DFT results

With DFT (PBEsol), we obtain for F2 Li1 Rb1 [Cmcm, #63] a formation energy from the elements of -2.79 eV atom⁻¹.
With DFT (PBEsol), we obtain for Zr4GeC2S [P-6m2] (remark: without LO-TO splitting) a maximum zone-center phonon frequency (no LO-TO splitting) of 576 1/cm.